Computed values

According to HSE06 on r²SCAN+rVV10 geometries, polar orthorhombic (Pca21) ZrO<sub>2</sub> with Tb on 6.25% of the cation sites and compensating vacancies on 1.56% of the O sites (stress-free, one quasi-random Zr30Tb2O63 cell, uniform polarization reversal with oxygen crossing the cation planes, through Pbcm) (remark: not checked against measurements) has a ΔE<sub>sw</sub> (switching barrier) of 176.9 meV per formula unit.
According to harmonic transition-state theory on optB88-vdW//rev-vdW-DF2, the reaction AlH(acac)* → AlH* + acac* on Al/Cu-terminated η2-CuAl(001) (axes b < c < a) (acac: acetylacetonate) (remark: the same calculation in rev-vdW-DF2 missed its lab check on barriers; a much lower path may exist; DFT didn't follow the whole path) has a log₁₀ of the forward rate constant k<sub>f</sub> (s⁻¹) at 200 °C of -2.3, a log₁₀ of the forward rate constant k<sub>f</sub> (s⁻¹) at 300 °C of 0.7, a log₁₀ of the forward rate constant k<sub>f</sub> (s⁻¹) at 400 °C of 2.9 and a log10 of the reverse rate constant in s⁻¹ at 300 °C, per site at unit coverages of 6.7.
At the DD-PBE0 on r²SCAN geometries level, an interstitial La atom in densified a-SiO<sub>2</sub> (Fermi level at mid-gap) (remark: not checked against measurements; the glass is a bond-switching model) shows a stable charge state q of 3 e.
At the LAK on r²SCAN geometries level, an O atom (bonded to 1 In and 2 Ga; 3.26 Å from the defect) at an O vacancy (charge +2; the missing O was bonded to 3 Ga; nearest metals Ga at 2.0 Å, Ga at 2.2 Å, Ga at 2.3 Å, Ga at 3.2 Å and In at 3.5 Å) in amorphous ternary oxide containing indium and gallium in a mole ratio of 1 to 1 (remark: such values missed their lab check; a learned potential made the glass) shows a nuclear quadrupole coupling constant C_Q of ¹⁷O of 5.04 MHz.
At the RPBE ΔSCF on r²SCAN+rVV10 geometries level, an N atom (in CH3N; bonded to C, and to 3 Rh of the surface) of the adsorbed product of the step NMe2* → NMe* + CH3* (earlier: NMe2 is adsorbed alone) on bare (111)-oriented rhodium surface (coverage 1.01 per nm²) (remark: not checked against measurements; the product may have lower forms) shows a core-level N 1s binding-energy shift (relative to N bonded to H and 2 C in gaseous HNMe2, after adding the adsorbate-free surface's work function) of -1.78 eV.
At the PBEsol on HSE06 geometries level, C<sub>N</sub>–Hf<sub>Al</sub> in w-AlN (charge +1, spin 1/2, about C3v symmetry) shows a total net spin on aluminum atoms of 0.04 electrons, a total net spin on carbon atoms of 0.56 electrons, a total net spin on hafnium atoms of 0.12 electrons and a total net spin on nitrogen atoms of 0.28 electrons.
According to r²SCAN ΔSCF on HSE06 geometries, a C atom (bonded to 3 Si at 1.79 to 1.80 Å; 1.7 Å from the defect's centre; 0.4 Å into the 4H-SiC from the interface) at interstitial H (charge -1; 1.2 Å into the amorphous SiO2 from the interface) in a stack of SiO<sub>2</sub> on (1-100) 4H-SiC (remark: atoms' shifts narrowly missed their lab check; one small model of the interface; its carriers may lie in a trap of the stack's own; the H stays a proton, with its electrons on the stack's own atoms) has a C 1s core-level shift relative to the same atom in the defect-free structure of -3.64 eV.
At the r²SCAN ΔSCF on r²SCAN+rVV10 geometries level, an F atom (bonded to Si of the surface; one of 2 alike) of reacted ClF3 (split into ClF (with no bond to the surface) and 2 × F (on Si)) on hydrogen-terminated 4H-SiC(0001) with a single Si–H bond on every outermost Si atom (coverage 1.02 per nm²) (remark: other products may be lower) shows a F 1s BE (vs. E<sub>vac</sub> of the adsorbate-free surface, one-point calibration to experiment) of 690.82 eV.
According to PBEsol on HSE06 geometries, B<sub>Ga</sub>–F<sub>i</sub> in alpha-GaN (charge 0, spin 1/2, about Cs symmetry, nucleus: B with 1 F at 1.38 Å and 3 N at 1.62 to 1.63 Å, part of the defect, 3.38 Å from the atom with the most spin) has a ¹¹B isotropic HFCC of 7.90 MHz, a ¹¹B anisotropic hyperfine constant b (A∥ = a + 2b) of 2.83 MHz, an e²qQ/h for ¹¹B of 0.71 MHz and a spin-up minus spin-down electron count in the atom's Voronoi cell of 0.013 electrons.
According to r²SCAN-D4//ωB97X-D3(BJ), the gas-phase dissociative ionization e⁻ + HfCl(NMe2)3 → HfCl(NMe2)2 + NMe2⁺ (rearranged) + 2 e⁻ (remark: not checked against measurements) has a thermochemical threshold E<sub>th</sub>(0 K) of 9.95 eV.
At the HISS level, interstitial O<sub>2</sub> in a-InGaZnO with In:Ga:Zn = 3:1:2 (at a site beside a void where it rests at charge 0 as a triplet O2 molecule, with O bonded to Zn at 2.27 Å, and O bonded to Zn at 2.13 Å, Fermi level at the conduction band minimum, against O2 gas) (remark: a learned potential made the glass; not checked against measurements, and a related check on crystals missed; without dispersion; one site in one model; includes a lasting rearrangement of the glass) shows a formation energy at charge -1 of -0.13 eV and a formation energy at charge -2 of -0.81 eV.
According to r²SCAN on HSE06 geometries, a Be<sub>Ga</sub> center in beta-Ga<sub>2</sub>O<sub>3</sub> (charge 0, spin 1/2, on the Ga site with 4 O at a mean 1.84 Å, about Cs symmetry, nucleus: Be with 3 O at 1.60 to 1.65 Å, part of the defect, 1.98 Å from the atom with the most spin) has an A<sub>iso</sub>(⁹Be) of 2.49 MHz, an axial hyperfine constant (A∥ − a<sub>iso</sub>)/2 of the ⁹Be nucleus of -0.88 MHz, an e²qQ/h (⁹Be) of 1.22 MHz and a spin-up minus spin-down electron count in the atom's Voronoi cell of -0.008 electrons.
At the transition-state theory on rev-vdW-DF2//r²SCAN+rVV10 level, the ligand transfer F* + AlCl(CH3)2 → Cl* + AlF(CH3)2, which hands Cl to a top Sn atom (originally bonded to 6 F) on SnF<sub>4</sub> (001) surface (1.65 nm² cell) (remark: r2SCAN+rVV10 missed its lab check on barriers; a higher saddle may lie on the way; the products lie above the transition state) shows a log10 of the surface reaction rate constant in s⁻¹ at 150 °C, from the adsorbed state of 8.4, a log10 of the surface reaction rate constant in s⁻¹ at 250 °C, from the adsorbed state of 9.2 and a log10 of the surface reaction rate constant in s⁻¹ at 350 °C, from the adsorbed state of 9.7.
At the HSE06-D3(BJ)//r²SCAN+rVV10 with a ωB97M-V cluster correction level, the reaction N-H* + Zr(OMe)4 → N-Zr(OMe)3* + MeOH (first ligand exchange) on β-Si3N4(0001) with 6.0 NH2 and 6.0 NH per nm² (1.50 nm² cell) (remark: r2SCAN+rVV10 missed its lab check on barriers) shows an E(TS) − E(adsorbed reactants) of 0.85 eV, a ΔE<sub>TS</sub> (vs. separated reactants) of -0.38 eV and a reverse barrier from the adsorbed products of 0.42 eV.
According to optB88-vdW//rev-vdW-DF2, the reaction Ru(cyclo[CH2CHCHCHCHCH])* → Ru* + cyclo[CH2CHCHCHCHCH]* on Ru(0001) precovered with 3.9 CO per nm² (1.02 nm² cell) (remark: this method puts whole depositions too far uphill) has an energy change of the surface reaction, each species adsorbed on its own of -0.31 eV.
At the CCSD(T)//ωB97X-D3(BJ) level, the gas-phase protolysis PtF6 + H2O2 → Pt(OOH)F5 + HF (remark: the same calculation in ωB97M-V missed its lab check on transition metals' reaction enthalpies; a species has a lower, rearranged form; strong spin-orbit coupling is left out) shows a ΔH<sub>r</sub>(T = 298 K) of -181.6 kJ/mol.
According to HSE06 on r²SCAN geometries, a Zn atom (bonded to 4 O; to 5 O without the defect; 3.62 Å from the defect) at an O vacancy (charge +2; the missing O was bonded to 2 In and 1 Zn; nearest metals In at 1.7 Å, In at 2.4 Å, Zn at 2.8 Å, Ga at 3.1 Å and Zn at 3.5 Å) in In-Ga-Zn oxide (amorphous, 2:1:2 metal atomic ratio) (remark: such values missed their lab check; a learned potential made the glass) has a ⁶⁷Zn C_Q of -22.2 MHz.
According to r²SCAN+rVV10//rev-vdW-DF2, CH<sub>3</sub>CCH on the Al-terminated (110) surface of D0₂₃ ZrAl<sub>3</sub> (remark: the same calculation in rev-vdW-DF2 missed its lab check on binding energies) has a harmonic ΔG<sub>ads</sub> at 200 °C, 10 Pa of -1.29 eV, a harmonic ΔG<sub>ads</sub> at 300 °C, 10 Pa of -1.03 eV and a harmonic ΔG<sub>ads</sub> at 400 °C, 10 Pa of -0.76 eV.
At the HSE06-D3(BJ)//r²SCAN+rVV10 level, the etch step (*NH)3SiF + HF(g) + HF(g) → (*NH)2SiF2 + *NH2 + HF(g) (HF breaking the Si-N back bond, with a second HF as the proton's relay; NH in place of three of the site's O neighbours) on α-cristobalite SiO<sub>2</sub>(101) with 4.9 single Si-OH groups per nm² (1.63 nm² cell) (remark: not checked against measurements) shows a reaction energy from the separated reactants to the separated products of -0.37 eV, a reaction energy from the separated reactants to the separated products, at the best site found of -0.58 eV and a reaction energy from the separated reactants to the adsorbed products, before desorption of -0.88 eV.
According to r²SCAN+rVV10, one He atom in vitreous MgAl<sub>2</sub>O<sub>4</sub> (at one cell's bottleneck, in a ring of 3 Al, 1 Mg and 4 O atoms, centred 1.67 Å from the nearest atom of the undisturbed glass, closest contact He to Al 2.06 Å) (remark: not checked against measurements; a learned potential made the glass) has an energy barrier for permeation from the gas phase to the highest saddle point on the most favourable path through the glass of 1.42 eV, a diffusion barrier (highest point on the lowest-barrier path through the glass, relative to the lowest-energy site) of 1.24 eV and a ΔZPE (permeation barrier) of 0.07 eV.
At the r²SCAN+rVV10 level, a ferroelectric Pca2_1 Hf<sub>0.5</sub>Zr<sub>0.5</sub>O<sub>2</sub>(001) film sandwiched between O-terminated RuO<sub>2</sub>(100) electrodes under short-circuit conditions (8 cation planes thick, ordered alloy, rutile RuO2 strained to fit the film, abrupt single-domain model, polarization counted from cubic fluorite, with 1/2 N added for each outermost cation at its top interface, polarized away from the top interface, at the interface that the polarization points toward) (remark: not checked against measurements; the film reconstructed here) shows a Zr(film)–Ru(electrode) contacts per unit interface area of 7.6 per nm², a length of the shortest contact between zirconium in the film and ruthenium in the electrode of 2.95 Å and an interatomic distance averaged over Zr(film)···Ru(electrode) contacts of 3.23 Å.
According to a collision-limit estimate on CCSD(T)//PBE0-D3(BJ), the gas-phase reaction Ru(PF3)4 → Ru(PF3)3 + PF3 (remark: not checked against measurements; a ground state's spin is unsure) has an upper bound on log10(k∞/s⁻¹) at 200 °C of -0.5.
At the harmonic transition-state theory on optB88-vdW//rev-vdW-DF2 level, the reaction SiH<sub>3</sub>SiH<sub>2</sub>SiH<sub>2</sub>* → SiH<sub>3</sub>SiH<sub>2</sub>* + SiH<sub>2</sub>* on Mo/Si-terminated tetragonal MoSi<sub>2</sub>(110) (remark: the same calculation in rev-vdW-DF2 missed its lab check on barriers; a bond is so stretched that an adsorbate may be little more than its pieces) shows a log₁₀ of the forward rate constant k<sub>f</sub> (s⁻¹) at 200 °C of 9.0, a log₁₀ of the forward rate constant k<sub>f</sub> (s⁻¹) at 300 °C of 9.7 and a log₁₀ of the forward rate constant k<sub>f</sub> (s⁻¹) at 400 °C of 10.2.
According to r2SCAN, a Zn atom (bonded to 4 O; to 5 O without the defect; 2.65 Å from the defect) at interstitial H (charge -1; as a hydroxyl; nearest metals Zn at 2.4 Å, Zn at 2.6 Å, Zn at 2.6 Å, Zn at 2.6 Å and Zn at 2.7 Å) in amorphous ternary oxide containing gallium and zinc in a mole ratio of 1 to 2 (remark: such values missed their lab check; a learned potential made the glass; metals trap two of the electrons, and in HSE06 such forms are almost never as stable as charge +1; includes a lasting rearrangement of the glass) has a ⁶⁷Zn C_Q of 24.2 MHz and an asymmetry parameter of the nuclear quadrupole interaction of 0.89.
According to r2SCAN, a silicon vacancy with 2 added hydrogen atoms near the interface of Si<sub>4</sub>O<sub>5</sub>N<sub>2</sub> on silicon(001) (1.0 Å into the Si from interface 1) (remark: one site in one model; includes a wider rearrangement of the stack; not checked against measurements) has a binding energy (positive if bound) relative to 2 separate atoms of interstitial H 5.5 Å into the Si (Fermi level at the VBM of Si) of 3.46 eV, a binding energy (positive if bound) relative to 2 separate atoms of interstitial H 5.5 Å into the Si (Fermi level at mid-gap of Si) of 4.39 eV and a binding energy (positive if bound) relative to 2 separate atoms of interstitial H 5.5 Å into the Si (Fermi level at the CBM of Si) of 4.52 eV.
According to r²SCAN+rVV10 on rev-vdW-DF2 geometries, an ordered monolayer of the amine C6H7N (R-NH2 → RNH2*, R = phenyl) on bare (111)-oriented nickel surface (3.21 molecules per nm², 1 per cell) (remark: not checked against measurements) has an energy of reaction per attached molecule starting from the unfunctionalised substrate and the gas (negative if downhill) of -1.29 eV and a work function Φ of the uncoated substrate of 5.01 eV.
At the PBEsol level, amorphous Co35Al65 (melt-quenched, begun with parallel moments) (remark: a learned potential made the glass) shows a typical nearest-neighbor distance r<sub>NN</sub> among Co atoms of 2.63 Å, a representative nearest-Al distance for Co atoms of 2.35 Å and a typical nearest-neighbor distance r<sub>NN</sub> among Al atoms of 2.60 Å.
At the rev-vdW-DF2 on r²SCAN+rVV10 geometries level, the reaction P-O + HBr → P-Br + H-O of one molecule with one P-O bond in PSG with a cation fraction P/(P + Si) of 1/9 (model Si<sub>32</sub>P<sub>4</sub>O<sub>74</sub>) (at one 1.55 Å bond picked as typical, with the attacked P bonded to 4 O, and the leaving O to 1 P and 1 Si at an angle of 152° to the bond) (remark: the same calculation in r2SCAN+rVV10 missed its lab check on reaction energies; the glass is a bond-switching model) shows an energy of reaction from the separated gas molecule and glass, negative when energetically favored of 1.22 eV.
At the r2SCAN level, N on O's site next to a vacancy of O in monoclinic HfO2 (space group P21/c) (on the O site with 4 Hf neighbours at a mean 2.20 Å and the O site with 4 Hf neighbours at a mean 2.20 Å, net spin 1 μB at charge 0 and 0 μB at charge -1, in a metastable form at charge 0) (remark: such barriers missed their lab check, and real ones can be far lower) shows a classical thermal barrier for electron capture from the 1D configuration-coordinate model, starting charge state 0 of 0.07 eV and a Marcus barrier for electron capture in charge state 0 of 0.06 eV.
According to PBE0-D3(BJ)//ωB97X-D3(BJ), the entrance-channel complex of the gas-phase WBr5 + SiH(CH3)3 → WHBr4 + SiBr(CH3)3 exchange reaction (spin multiplicity 2) (remark: not checked against measurements; strong spin-orbit coupling is left out) has a 298 K enthalpy referenced to the isolated reactants of -55.0 kJ/mol.
According to HISS, F_O in amorphous In-Ga-Zn-O (In:Ga:Zn = 3:1:1) (at an O site originally bonded to Zn at 1.91 Å, In at 2.02 Å, In at 2.03 Å) (remark: a learned potential made the glass; not checked against measurements; one site in one model) has a Fermi level, counted upwards from the conduction band minimum, at which the ion takes two electrons and parts into a neutral O vacancy and a distant ion (charge +1) of 0.02 eV.
According to r2SCAN, Al<sub>Si</sub>–Pt<sub>Si</sub> in diamond cubic Si (space group Fd-3m, cubic) (in its lowest form at each charge) has a relaxation volume of the defect with charge +1, electron chemical potential at the VBM of 3.6 Å3, a relaxation volume at charge +1, Fermi level at the bottom of the conduction band of 0.8 Å3, a slope of defect formation energy vs. (001) biaxial tensile strain, charge state +1, Fermi level at VBM of -28 meV/%, a strain sensitivity of the defect formation energy under [110] uniaxial tensile stress, signed minimum over orientations (q = +1, Fermi level at VBM) of -21 meV/% and a maximum strain derivative of the defect formation energy over orientations, uniaxial tension along [110], charge state +1, Fermi level at the VBM of -5 meV/%.